First-principles data

rhombohedral ordered Ga0.8Al0.2Sb (space group R3m)
functional: optB88-vdW
volume: 30.5 Å³/atom